When the reaction HCl + AlCl2(SbH2)(H2O) → AlCl3(H2O) + SbH3 in aqueous solution (1 M undissociated species in pure water, implicit solvent only) is calculated with LC-ωPBE-D3(BJ)/SMD//B3LYP-D4 (remark: checked against only a few measurements), the G(products) − G(reactants) at 25 °C is -103.9 kJ/mol.
When the reaction NH2OH + GeH3(GeH3) → GeH3(ONH2) + GeH4 in aqueous solution (1 M undissociated species in pure water, implicit solvent only) is calculated with ωB97M-V/SMD//B3LYP-D4 (remark: checked against only a few measurements), the G(products) − G(reactants) at 25 °C is 11.5 kJ/mol and the ΔE_elec of reaction is 17.9 kJ/mol.